{"formula": "Ga₃PSe₃", "sg": "Pmn2₁", "case": "temp. 300 K", "xc": "r²SCAN", "lattice thermal conductivity [W/(m K)]": 7.4, "isotopically pure lattice thermal conductivity [W/(m K)]": 7.7, "lattice thermal conductivity in 100 nm grains [W/(m K)]": 4.4, "lattice thermal diffusivity [mm²/s]": 4.6, "isochoric heat capacity [MJ/(m³ K)]": 1.61, "heat capacity weighted anharmonic linewidth percent of frequency": 0.90}